DFT results

## (101) CuLiS surface (space group P4₂/mmc, no. 131), 6.4 Å thick film
DFT-r2SCAN results
E_vac − E_CBM: 2.32 eV